Simulation summary

amorphous SiO₂ with 4.1 Si-CH₃ groups/nm², MoOCl4 adsorbed, surface cell area 1.45 nm², p = 10 Pa | transition-state theory on HSE06-D3(BJ)//r2SCAN+rVV10 (remark: not checked against measurements; one patch of a glass that a learned potential made; the slab may have a lower form) | base-10 logarithm of the equilibrium fractional coverage of the intact adsorbate at 250 °C, without reactions: -5.8
amorphous TiO₂ with 4.1×10¹⁴ OH/cm², tetrakis(dimethylamido)titanium adsorbed on a full inhibitor layer of (dimethylamino)trimethylsilane (bound by SiMe3(NMe2) + H* → SiC3H9* + C2H7N; 3.4 per nm²), surface cell area 1.46 nm², p = 10 Pa | transition-state theory on rev-vdW-DF2//r2SCAN+rVV10 (remark: not checked against measurements; one patch of a glass that a learned potential made; with estimated vibrations) | base-10 logarithm of the equilibrium fractional coverage of the intact adsorbate at 250 °C, without reactions: -10.1
bare W(110) slab, bis(ethylcyclopentadienyl)ruthenium adsorbed on a full inhibitor layer of pyridine (bound by pyridine → C5H4N* + ½ H2; 4.7 per nm²), surface cell area 1.48 nm², p = 10 Pa | transition-state theory on rev-vdW-DF2//r2SCAN+rVV10 (remark: not checked against measurements; with estimated vibrations) | base-10 logarithm of the equilibrium fractional coverage of the intact adsorbate at 250 °C, without reactions: -8.9
amorphous HfO₂ with 6.7×10¹⁴ OH/cm², SiH4 adsorbed, surface cell area 1.19 nm², p = 10 Pa | transition-state theory on rev-vdW-DF2//r2SCAN+rVV10 (remark: not checked against measurements; one patch of a glass that a learned potential made) | base-10 logarithm of the equilibrium fractional coverage of the intact adsorbate at 250 °C, without reactions: -7.6
bare Mo(110) slab, MoO2Cl2 adsorbed on a full inhibitor layer of N,N-dimethylaniline (bound by PhNMe2 → C8H10N* + ½ H2; 2.0 per nm²), surface cell area 1.54 nm², p = 10 Pa | transition-state theory on rev-vdW-DF2//r2SCAN+rVV10 (remark: not checked against measurements; with estimated vibrations) | base-10 logarithm of the equilibrium fractional coverage of the intact adsorbate at 400 °C, without reactions: 0.0
(0001) surface of β-Si₃N₄ with 6.0 OH and 6.0 NH groups per square nanometre, HfCl4 adsorbed, surface cell area 1.50 nm², p = 10 Pa | transition-state theory on rev-vdW-DF2//r2SCAN+rVV10 (remark: not checked against measurements; includes a surface proton's move; the slab has a lower form) | base-10 logarithm of the equilibrium fractional coverage of the intact adsorbate at 250 °C, without reactions: -2.2
bare TiN(100), MoF6 adsorbed on a full inhibitor layer of acetylacetone (enol) (bound by Hacac → C5H7O2* + ½ H2; 3.4 per nm²), 1.78 nm² cell, gas at 10 Pa | transition-state theory on r2SCAN+rVV10 (remark: not checked against measurements; each molecule is taken to wait as the bound ion; its electronic state is in doubt; the adsorbed precursor is ionized, so this holds only at about one per cell; with estimated vibrations) | base-10 logarithm of the equilibrium fractional coverage of the intact adsorbate at 400 °C, without reactions: 0.0
bare Ru(0001) slab, Hf(NO3)4 adsorbed on a full inhibitor layer of bis(dimethylamino)dimethylsilane (bound by SiMe2(NMe2)2 → SiC6H17N2* + ½ H2; 1.9 per nm²), surface cell area 1.57 nm², p = 10 Pa | transition-state theory on optB88-vdW//r2SCAN+rVV10 (remark: not checked against measurements; the inhibitors move aside, over an unknown barrier; with estimated vibrations) | base-10 logarithm of the equilibrium fractional coverage of the intact adsorbate at 250 °C, without reactions: 0.0
amorphous Ta₂O₅ with 4.7×10¹⁴ OH/cm², tricarbonyl(trimethylenemethane)ruthenium adsorbed on a full inhibitor layer of butanethiol (bound by BuSH + OH* → C4H9S* + H2O; 3.1 per nm²), less one molecule per cell,, surface cell area 1.27 nm², p = 10 Pa | transition-state theory on r2SCAN+rVV10 (remark: not checked against measurements; one patch of a glass that a learned potential made; the slab has a lower form; with estimated vibrations) | base-10 logarithm of the equilibrium fractional coverage of the intact adsorbate at 250 °C, without reactions: -5.1
bare Cu(111) slab, butanoic acid adsorbed, surface cell area 0.88 nm², p = 10 Pa | transition-state theory on rev-vdW-DF2//r2SCAN+rVV10 (remark: this method missed its lab check on desorption) | base-10 logarithm of the equilibrium fractional coverage of the intact adsorbate at 250 °C, without reactions: -7.5
amorphous Al₂O₃ with 7.2×10¹⁴ OH/cm², bis(tert-butylimido)bis(dimethylamido)molybdenum adsorbed on a full inhibitor layer of aniline (bound by aniline + OH* → C6H6N* + H2O; 4.5 per nm²), less one molecule per cell,, surface cell area 1.11 nm², p = 10 Pa | transition-state theory on rev-vdW-DF2//r2SCAN+rVV10 (remark: not checked against measurements; crowded by its periodic images; one patch of a glass that a learned potential made; the slab has a lower form; with estimated vibrations) | base-10 logarithm of the equilibrium fractional coverage of the intact adsorbate at 250 °C, without reactions: -9.6